[PBEsol on HSE06 geometries] tetragonal ZrSiO4 (zirconium silicate) (No. 141), oxygen vacancy defect adjacent to a silicon vacancy defect, charge -1, spin 1/2, about C1 symmetry, nucleus: Si with 4 O at 1.62 to 1.63 Å, 3.74 Å from the atom with the most spin (remark: this charge is never the stable one): net spin on the atom (in its Voronoi cell) = 0.011 electrons
[RPBE] Si DB backed by three O atoms near the Si(001)/SiO2 interface, 3.1 Å into the amorphous SiO2 from interface 1, total charge 0, reaction: Si-H → bare Si + H on a nearby anion (remark: one path at one site in one model; the same calculation in HSE06 missed its lab check): forward barrier = 3.31 eV, reverse barrier = 1.02 eV, reaction energy (final less initial state) = 2.29 eV
[B2GP-PLYP-D3(BJ)//ωB97X-D3(BJ)] gaseous Nb(tBu)F4, name: (tert-butyl)tetrafluoroniobium (remark: not checked against measurements): vertical ionization energy = 9.98 eV, vertical electron affinity = 0.99 eV, adiabatic electron affinity = 1.60 eV, anion vertical detachment energy = 2.05 eV
[r2SCAN] Ni at the Σ13 (31-40)[0001] symmetric tilt grain boundary in hcp Ru, substituting on the most compressed Ru site, one solute atom per 0.83 nm² (remark: this method missed its lab check): segregation energy from a substitutional site in bulk Ru (negative if bound) = -0.32 eV
[r2SCAN] amorphous In-Ga oxide (In:Ga = 3:1), Ga atom (neighbours O at 1.82, 1.85 and 1.86 Å; H at 1.56 Å; nearest metal Ga at 3.01 Å; 1.56 Å from the defect) at an O vacancy holding two H (charge +2; as one H on metal and a hydroxyl; the missing O was bonded to 2 In and 2 Ga; nearest metals Ga at 1.8 Å, In at 2.4 Å, Ga at 2.4 Å, In at 2.4 Å and Ga at 3.4 Å) (remark: not checked against measurements; a learned potential made the glass; without the cell's charged background, about 0.2 eV higher per unit of positive charge; with the core hole its sign may differ): initial-state Ga 1s binding-energy shift (relative to its element's mean in the defect-free film) = -0.04 eV, initial-state Ga 1s binding-energy shift (relative to the same atom without the defect) = 0.07 eV
[rev-vdW-DF2] bare WC(0001), ending in W, ordered monolayer of the thiol C10H5F17S (R-SH → RS* + ½ H2, R = 1H,1H,2H,2H-perfluorodecyl), areal density 2.28 nm⁻², 1-molecule supercell (remark: this kind of calculation missed its lab check): monolayer thickness (from the uncoated surface's top atom to the molecules', not counting H) = 10.3 Å
[r2SCAN ΔSCF] amorphous Ga-Zn oxide (Ga:Zn = 5:1), O atom (neighbours Ga at 1.85 Å (which has 4 O), Ga at 1.94 Å (4 O), Ga at 2.05 Å (5 O); H at 2.25 Å; 2.25 Å from the defect) at interstitial H (charge -1; as H on metal; nearest metals Zn at 1.6 Å, Ga at 1.8 Å, Ga at 2.7 Å, Ga at 2.8 Å and Ga at 2.8 Å) (remark: not checked against measurements; a learned potential made the glass; usually not the lowest form at this charge; without the cell's charged background, about 0.2 eV higher per unit of positive charge): core-level O 1s binding-energy shift (relative to its element's mean in the defect-free film) = -0.49 eV
[rev-vdW-DF2] RuCl4* + AlCl2* → AlCl3* + RuCl3* on RuAl(110) (Al/Ru termination) (remark: close to its periodic image, so may depend on the cell's size; the saddle is only one stage's, and another may be higher; DFT didn't follow the whole path): Ru-Cl distance in the transition state (breaking bond) = 3.31 Å, Cl-Al distance in the transition state (forming bond) = 2.23 Å, magnitude of the transition state's imaginary frequency (rigid slab) = 69 cm-1, net Bader charge on the adsorbate in the transition state = -1.40 e, zero-point correction to the forward barrier = -0.03 eV